Calculated properties

crystal & symmetry & method & result \\
\hline
PbZrO$_{3}$ & Amm2, no. 38 & DFT-r2SCAN & mean Bader charge on lead atoms 1.38 e; mean Bader charge on zirconium atoms 2.66 e; mean Bader charge on oxygen atoms -1.35 e \\
La6Ge2NS & P21/c & r2SCAN+rVV10 & mean Bader charge on lanthanum atoms 1.20 e; mean Bader charge on germanium atoms -1.95 e; mean Bader charge on nitrogen atoms -1.83 e; mean Bader charge on sulfur atoms -1.49 e \\
CrP$_{2}$ & C2/m, no. 12 & DFT-r2SCAN & mean Bader charge on chromium atoms 0.87 e; mean Bader charge on phosphorus atoms -0.43 e \\
Ir2CuB & Cmcm & DFT-r2SCAN & mean Bader charge on iridium atoms -0.30 e; mean Bader charge on copper atoms 0.29 e; mean Bader charge on boron atoms 0.31 e \\
Fe$_{4}$Pd$_{5}$Pt$_{2}$ & C2/m, no. 12 & DFT-r2SCAN & mean Bader charge on iron atoms 0.74 e; mean Bader charge on palladium atoms -0.33 e; mean Bader charge on platinum atoms -0.66 e \\
CrFeNi$_{2}$ & P4/mmm, no. 123 & DFT-r2SCAN & mean Bader charge on chromium atoms 0.73 e; mean Bader charge on iron atoms 0.18 e; mean Bader charge on nickel atoms -0.46 e \\
CsK2RhCl6 & Pmmn & r2SCAN+rVV10 & mean Bader charge on cesium atoms 0.89 e; mean Bader charge on potassium atoms 0.88 e; mean Bader charge on rhodium atoms 1.03 e; mean Bader charge on chlorine atoms -0.61 e \\
Li2PbO3 & C2/c & DFT-r2SCAN & mean Bader charge on lithium atoms 0.91 e; mean Bader charge on lead atoms 2.09 e; mean Bader charge on oxygen atoms -1.30 e \\
BaSr$_{2}$Zn$_{2}$ & P4/mbm, no. 127 & DFT-r2SCAN & mean Bader charge on barium atoms 0.44 e; mean Bader charge on strontium atoms 1.18 e; mean Bader charge on zinc atoms -1.40 e \\
TiNbAl & P63/mmc & DFT-r2SCAN & mean Bader charge on titanium atoms 0.93 e; mean Bader charge on niobium atoms -0.11 e; mean Bader charge on aluminum atoms -0.82 e \\
C$_{16}$H$_{16}$O$_{2}$ & P2$_{1}$/c, no. 14 & r2SCAN+rVV10 & mean Bader charge on carbon atoms 0.10 e; mean Bader charge on hydrogen atoms 0.05 e; mean Bader charge on oxygen atoms -1.18 e \\
LaY$_{2}$Ag$_{2}$ & Cmcm, no. 63 & DFT-r2SCAN & mean Bader charge on lanthanum atoms 1.09 e; mean Bader charge on yttrium atoms 1.05 e; mean Bader charge on silver atoms -1.57 e \\